Calculated properties

When a TiAl2(001) slab (I41/amd) (12.1 Å thick) is calculated with r²SCAN, the surface energy is 1.7 J/m2.